Computed values

Calculations on the initial uptake of bis(ethylcyclopentadienyl)ruthenium after the inhibitor aniline (100 Pa; a layer with a one-molecule gap in each cell wherever it stays) on bare Ru(0001) versus AlN(0001), with NH2 on three in four of the top Al atoms and NH3 on the rest (precursor at 10 Pa) with transition-state theory on r2SCAN+rVV10 (no better than guessing on published processes) (remark: this method missed its lab check on sticking probabilities; first steps on ideal surfaces, not a film's selectivity; this approach missed its lab check on selectivity; uptake on AlN may be too low; uptake on Ru(0001) may be too high) yield a lg of the substrate-to-substrate uptake rate ratio, Ru(0001) divided by AlN, T = 150 °C of 36.6, a lg of the substrate-to-substrate uptake rate ratio, Ru(0001) divided by AlN, T = 250 °C of 30.5 and a lg of the substrate-to-substrate uptake rate ratio, Ru(0001) divided by AlN, T = 350 °C of 26.3.